Simulation summary

With hybrid DFT (HSE06), we obtain for PaVO4F [C2/m] a theoretical electronic band gap of 2.48 eV. With hybrid DFT (HSE06), we obtain for Cs3YF6 [P2_1/c] a theoretical electronic band gap of 8.31 eV. Calculations on Na2Ca3PaS6 [C2/m] with hybrid DFT (HSE06) yield a theoretical electronic band gap of 2.17 eV. With hybrid DFT (HSE06), we obtain for Fr2InGaI6 [Fm-3m] a theoretical electronic band gap of 0.44 eV. Calculations on Li4TiF7 [Imm2] with hybrid DFT (HSE06) yield a theoretical electronic band gap of 3.34 eV. Calculations on YAuO [P4/nmm] with DFT (r2SCAN) yield a theoretical electronic band gap of 0.00 eV. Calculations on Co3CrO8 [C2/m] with hybrid DFT (HSE06) yield a theoretical electronic band gap of 1.94 eV. Calculations on Ga3Sn [Fm-3m] with DFT (r2SCAN) yield a theoretical electronic band gap of 0.00 eV. With hybrid DFT (HSE06), we obtain for RbPbCo2Cl8 [R-3] a theoretical electronic band gap of 0.05 eV. With DFT (r2SCAN), we obtain for Mg8IrIn2 [Immm] a theoretical electronic band gap of 0.00 eV. With hybrid DFT (HSE06), we obtain for sodium tin tribromide [Cmc2_1] a theoretical electronic band gap of 3.01 eV. With hybrid DFT (HSE06), we obtain for KMgBr2Cl [P2_1/m] a theoretical electronic band gap of 5.51 eV.